{"compound": "*RhH(CO)4 → *Rh(CO)4 + *H on NH*-precovered Rh(111), 6.0 NH* nm⁻²", "system": "1.01 nm² cell", "method": "RPBE//rev-vdW-DF2", "remark": "a bond is so stretched that an adsorbate may be little more than its pieces; the layer rearranges into a higher form than its reference, and a lower one may exist; an adsorbed state may be short-lived; it may split as it lands; the top lies below the separated reactants or products", "intrinsic activation energy of the surface step, from the adsorbed reactant [eV]": -0.03}
{"compound": "the gas-phase protolysis Ni(CH2CHCH2)Cp + CH3C(O)OH → Ni(CH2CHCH2)(CH3C(O)O) + CpH", "method": "transition-state theory with Eckart tunneling on PW6B95-D3(BJ)//ωB97X-D3(BJ)", "remark": "the same calculation in ωB97M-V missed its lab check on rates; part of the path wasn't followed, so the barrier may be higher", "log₁₀[k_∞(100 °C)/(cm³ molec⁻¹ s⁻¹)]": -24.3, "log₁₀[k_∞(200 °C)/(cm³ molec⁻¹ s⁻¹)]": -22.5, "log₁₀[k_∞(300 °C)/(cm³ molec⁻¹ s⁻¹)]": -21.2, "log₁₀[k_∞(400 °C)/(cm³ molec⁻¹ s⁻¹)]": -20.3}
{"compound": "β-Si3N4", "space_group": "P63/m", "system": "Bi on Si's site, charge -1, Bi relaxed off the site, like an interstitial beside a vacancy, no free-carrier scattering, 1e20 defects/cm³, averaged over directions", "method": "r²SCAN + T-matrix and Boltzmann transport", "remark": "this method missed its lab check on dopants that give free carriers; the defect's scattering is probably a little low; this method makes the pure crystal's conductivity far too high", "defect-induced thermal resistivity at 300 K [m K/kW]": 15}
{"compound": "alpha-Ti", "system": "Pt-vacancy complex (V_Ti–Pt_Ti), in the lowest form on its migration path", "method": "r2SCAN", "local moment of the impurity atom [μB]": 0.0, "ΔM_tot (defective minus pristine cell) [μB]": 0.2}